DFT results

formula & space group & system & functional & remark & W 4f core-electron binding energy shift ΔCEBE referenced to defect-free bulk (initial-state model, mean of 2 atoms at a distance of 3.9 Å from the defect centre) [eV] & S 2p core-electron binding energy shift ΔCEBE referenced to defect-free bulk (initial-state model, mean of 2 atoms at a distance of 4.5 Å from the defect centre) [eV] & initial-state S 2p core-level shift ΔEB with respect to the perfect crystal for the atom at 4.6 Å from the defect centre [eV] & W 4f core-electron binding energy shift ΔCEBE referenced to defect-free bulk (initial-state model, mean of 2 atoms at a distance of 4.9 Å from the defect centre) [eV] \\
\hline
2H-tungsten disulphide & P63/mmc, hexagonal & interstitial H paired with substitutional Cl on the S site, 2H phase, at the experimental lattice parameters, q = 0 & r2SCAN & such values missed their lab check, which had only other elements & -0.03 & -0.15 & 0.10 & -0.10 \\